Crystal  Space group  Theory  AFQMC correction to the cohesive energy [eV atom⁻¹]
zincblende CuCl  F-43m  AFQMC on cohesion (against r²SCAN)  0.01
Na2MoO4  Fd-3m  AFQMC on cohesion (against r²SCAN)  0.00
chalcopyrite-type NaPN2  -  AFQMC on cohesion (against r²SCAN)  0.03
double perovskite Ca2TiSiO6  -  AFQMC on cohesion (against r²SCAN)  -0.08
ZnSn(BO3)2  R-3  AFQMC on cohesion (against r²SCAN)  -0.02
CaMoO4  F-43m  AFQMC on cohesion (against r²SCAN)  -0.09
Mg2Ge2As3P  C2  AFQMC on cohesion (against r²SCAN)  0.04
Si  -  AFQMC on cohesion (against r²SCAN+rVV10)  -0.06
MgCdTe2  P-4m2  AFQMC on cohesion (against r²SCAN+rVV10)  -0.13
ZnGa2GeN4  I-42m  AFQMC on cohesion (against r²SCAN)  0.09
ZnBe3O4  I-42m  AFQMC on cohesion (against r²SCAN)  -0.09
BaSr2(PO4)2  R-3m  AFQMC on cohesion (against r²SCAN)  -0.05
cubic perovskite RbSrCl3  -  AFQMC on cohesion (against r²SCAN)  0.03
wurtzite ZnTe  P63mc  AFQMC on cohesion (against r²SCAN)  0.03
sodium calcium oxide (Na2CaO2)  P-3m1  AFQMC on cohesion (against r²SCAN)  -0.08
cubic CsPbBr3  -  AFQMC on cohesion (against r²SCAN)  0.15
barium phosphide (BaP3)  C2/m  AFQMC on cohesion (against r²SCAN+rVV10)  -0.16
NaAl(CO3)(OH)2  Imma  AFQMC on cohesion (against r²SCAN)  -0.03
CdZnSeS  R3m  AFQMC on cohesion (against r²SCAN+rVV10)  -0.13
K2NiF4-type Ba2PbO4  -  AFQMC on cohesion (against r²SCAN+rVV10)  -0.13
Rb2KSbBr6  Fm-3m  AFQMC on cohesion (against r²SCAN)  0.08
CdGaPS  R3m  AFQMC on cohesion (against r²SCAN)  0.09
lithium calcium phosphide (LiCaP)  Pnma  AFQMC on cohesion (against r²SCAN)  -0.07
Be2GeSiN4  I-4  AFQMC on cohesion (against r²SCAN)  0.01